DFT results

We ran WC on cadmium hexafluorozirconate(0 0 1) surface in Fm-3m (4.2 Å thick) and found that its electron affinity χ is 4.62 eV.
We ran PBEsol on Y4AuAl3(1 1 0) surface in P4/mmm (12.6 Å thick) and found that its density of states N(E) averaged over approximately EF ± 0.2 eV is 0.650 states/eV per atom.
We ran PBEsol on Cu-site Mn (Mn_Cu) (6-fold site) in AuBe5-type GdCu5 (site fraction 1/20) and found that its cell length a is 6.972 Å, its average distance from the dopant site to its 6 nearest neighbors is 2.463 Å and its relative change in mean atomic volume is 0.613 %.
When HgZn2SSe2(1 0 0) surface in I-4m2 (4.0 Å thick) is calculated with N12-SX, the calculated E_gap is 2.53 eV.